DFT results

formula, symmetry, system, method, result
Nb5As4, I4/m, "Ta_Nb defect (12-fold site), 1/15 substitution", PBEsol+DMFT, max. long-lived d moment (PM state) 0.091 Bohr magnetons; max. instantaneous d moment 1.720 Bohr magnetons
RuCoNi, C2/m, -, PBEsol+DMFT, max. long-lived d moment (PM state) 0.719 Bohr magnetons; max. instantaneous d moment 1.623 Bohr magnetons; quasiparticle mass enhancement 1.896
CrFCl2, Immm, "S_Cl defect, 1/16 substitution", PBEsol+DMFT, max. long-lived d moment (PM state) 3.008 Bohr magnetons; max. instantaneous d moment 3.176 Bohr magnetons
TaCo3, I4/mmm, "W_Ta defect, 1/8 substitution", PBEsol+DMFT, max. long-lived d moment (PM state) 0.470 Bohr magnetons; max. instantaneous d moment 1.502 Bohr magnetons